First-principles data

DFT-LDA predicts that Cu2Au6In [Immm] (remark: doubtful: it includes the strain energy of another functional's geometry) has an energy of mixing from Cu8In and Au8In in the I4/mmm structure of -9.440 meV/atom.